Simulation summary

| compound | system | functional | remark | segregation energy from its most stable site in bulk Ru (negative if bound) [eV] |
|---|---|---|---|---|
| C interstitial at the asymmetric 86° (8 -9 1 5)/(4 -3 -1 -15) grain boundary in hcp Ru | site no. 26 of 84 in order of increasing energy from a machine-learning potential, 0.97 solutes per nm² | DFT-PBEsol | not checked against measurements | -0.93 |
| H diffusion along the coincidence interface of Ru(0001) with Ti-terminated TiN(111) | coincidence-site match of 16:13 surface cells, θ = 13.9°, TiN strain 0.3%, 0.3% | RPBE | the same calculation in r2SCAN missed its lab check; an idealized interface | -0.47 |